First-principles data

CoMn2Sn (space group F-43m, #216), biaxially strained by -2% in the (111) plane by hybrid DFT (HSE06) (remark: doubtful: the run may have ended in a false, metastable or unconverged electronic or spin state) -> spin polarisation near the Fermi level 12.72 %, largest spin moment on one atom 4.000 μB
CdN2Ta (space group P4/mmm, #123) by PET-OMat-S (machine-learned potential) -> energy of formation -0.07 eV per atom
Ag3Mg4RbSb4 (space group I4mm, #107) by HISS -> theoretical band gap 0.00 eV
Zn2SnSe4 (space group I-42m) by PET-OMat-S (machine-learned potential) -> shear modulus (Hill average) 18.07 GPa, Young's modulus (Hill average) 45.03 GPa, elastic constant C11 42.43 GPa, elastic constant C12 18.97 GPa, elastic constant C13 24.11 GPa, elastic constant C33 48.54 GPa